Calculated properties

amorphous gallium-zinc oxide (1:1 Ga:Zn), Zn atom (bonded to 4 O; 3.47 Å from the defect) at interstitial H (charge -1; as a hydroxyl; nearest metals Ga at 2.3 Å, Zn at 2.5 Å, Zn at 2.8 Å, Zn at 2.9 Å and Zn at 3.0 Å) by DFT-r2SCAN (remark: such values missed their lab check; a learned potential made the glass; metals trap two of the electrons, and in HSE06 such forms are almost never as stable as charge +1; includes a lasting rearrangement of the glass) -> ⁶⁷Zn quadrupolar coupling constant C_Q -31.8 MHz, quadrupole asymmetry parameter η 0.66
a-InGaZnO (In:Ga:Zn = 1:1:4), Zn atom (bonded to 4 O; 3.97 Å from the defect) at an O vacancy holding one H (charge -1; as H on metal; the missing O was bonded to 1 In and 3 Zn; nearest metals Zn at 1.6 Å, Zn at 1.8 Å, In at 2.0 Å, Zn at 2.1 Å and Zn at 3.5 Å) by DFT-r2SCAN (remark: such values missed their lab check; a learned potential made the glass; it may ionize in a larger cell; metals trap two of the electrons, and in HSE06 such forms are almost never as stable as charge +1) -> ⁶⁷Zn quadrupolar coupling constant C_Q 29.4 MHz, quadrupole asymmetry parameter η 0.42
amorphous InGaZnO4, Zn atom (bonded to 4 O; 3.84 Å from the defect) at interstitial H (charge +1; as a hydroxyl; nearest metals Ga at 2.4 Å, Zn at 2.6 Å, Ga at 2.6 Å, Ga at 3.1 Å and Zn at 3.1 Å) by LAK on r2SCAN geometries (remark: such values missed their lab check; a learned potential made the glass) -> ⁶⁷Zn quadrupolar coupling constant C_Q 15.9 MHz
a-InGaZnO (In:Ga:Zn = 1:1:2), Zn atom (bonded to 4 O; 3.19 Å from the defect) at interstitial H (charge -1; as H on metal; nearest metals Zn at 1.7 Å, In at 1.9 Å, Zn at 2.3 Å, Zn at 2.9 Å and Ga at 3.1 Å) by DFT-r2SCAN (remark: such values missed their lab check; a learned potential made the glass; usually not the lowest form at this charge; includes a lasting rearrangement of the glass) -> ⁶⁷Zn quadrupolar coupling constant C_Q 25.6 MHz, quadrupole asymmetry parameter η 0.58
a-InGaZnO (In:Ga:Zn = 2:1:1), Zn atom (neighbours O at 1.90, 1.95 and 2.02 Å; H at 1.68 Å; nearest metal Zn at 2.63 Å; 1.68 Å from the defect) at interstitial H (charge -1; as H on metal; nearest metals Zn at 1.7 Å, Zn at 1.7 Å, In at 2.5 Å, Ga at 3.0 Å and Zn at 3.2 Å) by DFT-r2SCAN (remark: such values missed their lab check; a learned potential made the glass; usually not the lowest form at this charge) -> ⁶⁷Zn quadrupolar coupling constant C_Q -23.3 MHz, quadrupole asymmetry parameter η 0.41
amorphous indium-zinc oxide (1:1 In:Zn), Zn atom (bonded to 4 O; 3.93 Å from the defect) at an O vacancy (charge 0; the missing O was bonded to 3 In; nearest metals In at 1.8 Å, In at 1.9 Å, In at 2.7 Å, Zn at 3.0 Å and Zn at 3.3 Å) by DFT-r2SCAN (remark: such values missed their lab check; a learned potential made the glass) -> ⁶⁷Zn quadrupolar coupling constant C_Q -9.5 MHz, quadrupole asymmetry parameter η 0.56
amorphous In-Zn oxide (In:Zn = 1:3), Zn atom (bonded to 4 O; 3.69 Å from the defect) at interstitial H (charge -1; as a hydroxyl; nearest metals In at 2.3 Å, Zn at 2.4 Å, Zn at 2.6 Å, In at 2.7 Å and Zn at 2.7 Å) by DFT-r2SCAN (remark: such values missed their lab check; a learned potential made the glass; it may ionize in a larger cell; metals trap two of the electrons, and in HSE06 such forms are almost never as stable as charge +1) -> ⁶⁷Zn quadrupolar coupling constant C_Q 17.9 MHz, quadrupole asymmetry parameter η 0.46
a-InGaZnO (In:Ga:Zn = 3:1:2), Zn atom (bonded to 4 O; 3.79 Å from the defect) at an O vacancy holding one H (charge +1; as H on metal; the missing O was bonded to 2 In, 1 Ga and 1 Zn; nearest metals Zn at 1.8 Å, In at 2.0 Å, In at 2.1 Å, Ga at 2.8 Å and Ga at 3.5 Å) by DFT-r2SCAN (remark: such values missed their lab check; a learned potential made the glass) -> ⁶⁷Zn quadrupolar coupling constant C_Q -18.5 MHz, quadrupole asymmetry parameter η 0.51
amorphous In-Zn oxide (In:Zn = 1:5), Zn atom (bonded to 3 O; 2.37 Å from the defect) at interstitial H (charge +1; as a hydroxyl; nearest metals Zn at 2.4 Å, Zn at 2.4 Å, Zn at 2.4 Å, Zn at 2.5 Å and Zn at 2.5 Å) by HSE06 on r2SCAN geometries (remark: such values missed their lab check; a learned potential made the glass) -> ⁶⁷Zn quadrupolar coupling constant C_Q 49.7 MHz
amorphous In-Ga-Zn oxide (In:Ga:Zn = 4:2:3), Zn atom (bonded to 5 O; 3.40 Å from the defect) at an O vacancy (charge +2; the missing O was bonded to 2 In and 1 Ga; nearest metals In at 2.3 Å, In at 2.3 Å, Ga at 2.4 Å, Zn at 2.6 Å and Zn at 3.4 Å) by DFT-r2SCAN (remark: such values missed their lab check; a learned potential made the glass) -> ⁶⁷Zn quadrupolar coupling constant C_Q 13.0 MHz, quadrupole asymmetry parameter η 0.89
amorphous In-Ga-Zn oxide (In:Ga:Zn = 2:1:2), Zn atom (bonded to 4 O; 3.69 Å from the defect) at interstitial H (charge -1; as H on metal; nearest metals In at 1.9 Å, In at 2.0 Å, Zn at 3.1 Å, Zn at 3.3 Å and Zn at 3.5 Å) by HSE06 on r2SCAN geometries (remark: such values missed their lab check; a learned potential made the glass; usually not the lowest form at this charge; includes a lasting rearrangement of the glass) -> ⁶⁷Zn quadrupolar coupling constant C_Q 35.0 MHz
a-InGaZnO (In:Ga:Zn = 1:3:6), Zn atom (bonded to 4 O; to 5 O without the defect; 2.53 Å from the defect) at an O vacancy (charge 0; the missing O was bonded to 2 Ga and 2 Zn; nearest metals Ga at 1.4 Å, Ga at 1.6 Å, Zn at 2.1 Å, Zn at 2.5 Å and Zn at 3.3 Å) by DFT-r2SCAN (remark: such values missed their lab check; a learned potential made the glass) -> ⁶⁷Zn quadrupolar coupling constant C_Q 38.9 MHz, quadrupole asymmetry parameter η 0.68
amorphous In-Ga-Zn oxide (In:Ga:Zn = 2:2:1), Zn atom (bonded to 5 O at 1.89 to 2.37 Å), defect-free, quenched sample 7 by DFT-r2SCAN (remark: such values missed their lab check; a learned potential made the glass; the sign means little, as η is near 1) -> ⁶⁷Zn quadrupolar coupling constant C_Q -25.7 MHz, quadrupole asymmetry parameter η 0.99
amorphous gallium-zinc oxide (1:5 Ga:Zn), Zn atom (bonded to 4 O; 2.78 Å from the defect) at interstitial H (charge +1; as a hydroxyl; nearest metals Zn at 2.6 Å, Zn at 2.7 Å, Zn at 2.8 Å, Zn at 3.0 Å and Zn at 3.0 Å) by DFT-r2SCAN (remark: such values missed their lab check; a learned potential made the glass; includes a lasting rearrangement of the glass; the sign means little, as η is near 1) -> ⁶⁷Zn quadrupolar coupling constant C_Q 23.0 MHz, quadrupole asymmetry parameter η 0.96
a-InGaZnO (In:Ga:Zn = 1:3:2), Zn atom (bonded to 4 O; 3.96 Å from the defect) at interstitial H (charge -1; as H on metal; nearest metals Ga at 1.6 Å, Zn at 1.8 Å, Ga at 3.0 Å, Ga at 3.3 Å and Zn at 3.4 Å) by HSE06 on r2SCAN geometries (remark: such values missed their lab check; a learned potential made the glass; usually not the lowest form at this charge) -> ⁶⁷Zn quadrupolar coupling constant C_Q 51.4 MHz